S diffusion in the Σ9 symmetric tilt grain boundary of fcc Rh with (221) boundary plane and [11̄0] tilt axis; RPBE (remark: the same calculation in r2SCAN missed its lab check; may depend on the cell's width); migration barrier of the S interstitial or interstitialcy (along [11-4]): 2.83 eV